cubic Laves phase LaRh2 was studied in r²SCAN, where its nearest-neighbour Rh–Rh distance equals 2.71 angstrom and its La–Rh nearest-neighbor distance equals 3.17 angstrom. Sr2La2Cu3FeO10 (No. 55) was studied in r2SCAN+U, where its Cu–O nearest-neighbor distance equals 1.84 angstrom, its Fe–O nearest-neighbor distance equals 1.95 angstrom, its La–O nearest-neighbor distance equals 2.51 angstrom and its Sr–O nearest-neighbor distance equals 2.59 angstrom. BaLaCuTeS2 (No. 63) was studied in r2SCAN+rVV10, where its Cu–S nearest-neighbor distance equals 2.33 angstrom, its Cu–Te nearest-neighbor distance equals 2.66 angstrom, its La–S nearest-neighbor distance equals 2.89 angstrom and its Ba–S nearest-neighbor distance equals 3.19 angstrom. Within r²SCAN, Yb2Ni12As7 (P-6) is found to have a Ni–As nearest-neighbor distance of 2.25 angstrom and an Yb–As nearest-neighbor distance of 2.92 angstrom. Within r²SCAN, ruthenium rhodium copper silicide (RuRhCuSi) (No. 216) is found to have a Rh–Cu nearest-neighbor distance of 2.53 angstrom, a Ru–Cu nearest-neighbor distance of 2.53 angstrom and a Ru–Si nearest-neighbor distance of 2.53 angstrom. Within r²SCAN, the Ca-La-Pd compound CaLa2Pd9 (No. 123) is found to have a Ca–Pd nearest-neighbor distance of 2.91 angstrom, a nearest-neighbour Pd–Pd distance of 2.91 angstrom and a La–Pd nearest-neighbor distance of 2.93 angstrom. Li3GaSiO5 (No. 33) was studied in r²SCAN, where its Si–O nearest-neighbor distance equals 1.60 angstrom, its Ga–O nearest-neighbor distance equals 1.83 angstrom and its Li–O nearest-neighbor distance equals 1.89 angstrom. Within r²SCAN, the Sc-V-Al compound ScV2Al20 (No. 227) is found to have a V–Al nearest-neighbor distance of 2.54 angstrom, a nearest-neighbour Al–Al distance of 2.66 angstrom and a Sc–Al nearest-neighbor distance of 3.10 angstrom.